Within MACE-MPA-0 (machine-learned potential), hexagonal chromium mononitride [P-6m2] is found to have an enthalpy of formation of -0.45 eV/atom. In the lab, CrN (rock salt (B1), Fm-3m) shows a formation enthalpy of -28.2 kcal/mol (298 K). monoclinic SnSi2O6 [C2] was studied in LDA, where its elastic Debye temperature θ_D equals 353.6 K. wurtzite-derived magnesium germanium nitride (biaxially strained by -0.75% in the (001) plane) was studied in GGA-PBE, where its ε(0) equals 9.2. tetragonal MgK2H4 [I4/mmm] (+3.6% biaxial strain parallel to (001), zero out-of-plane strain) was studied in GGA-PBEsol, where its lowest zone-center optical phonon frequency (negative if imaginary) equals 100.4 1/cm, its ε_∞ (isotropic average) equals 3.257, its static refractive index n(0) averaged over directions equals 1.805 and its optical birefringence (extraordinary minus ordinary) equals -0.051. monoclinic Ga5In2As7 [Cm] (Cm atomic arrangement with 38% mixed pairs) was studied in GGA-PBE, where its enthalpy of formation equals -0.31 eV/atom. rhombohedral ordered Sn0.5Ge0.5Se [R-3m] (biaxially strained by -0.5% in the (0001) plane) was studied in GGA-PBEsol, where its mean atomic volume equals 23.6 A^3/atom. Ge3Sn [P-3m1] (+1.6% biaxial strain in the (0001) plane) was studied in GGA-PBEsol, where its cell parameter a equals 4.228 Å, its cell length c equals 13.58 Å, its ρ equals 5.317 g cm⁻³, its mean distance to the closest neighbouring atom equals 2.511 Å, its min. Sn–1NN distance equals 2.614 Å and its largest Sn–ligand distance in the first coordination shell equals 2.814 Å. rhombohedral antimony(III) telluride [R-3m] (biaxially strained by +2% in the (0001) plane) was studied in PET-OMat-S+D3(BJ) (machine-learned potential), where its ΔE vs. the undeformed cell equals 2.379 meV atom⁻¹ and its mean biaxial stress (tension positive) equals 0.533 GPa. Within r²SCAN, monoclinic ordered Hf0.5Ti0.5MoC2 [C2/m] (-1% [010] uniaxial strain) is found to have a mean atomic volume of 10.7 A^3/atom. orthorhombic Ti2PbSrO6 [Pmm2] was studied in GGA-PBE, where its elastic Debye temperature θ_D equals 352.9 K. tetragonal SiGe2C [P-4m2] (+1% [100] uniaxial strain) was studied in GFN1-xTB (tight binding), where its lowest zone-center optical phonon frequency (negative if imaginary) equals 84.56 1/cm. Within r²SCAN, trigonal BSbO4 [P3121] is found to have an effective mass of electrons of 0.48 mₑ.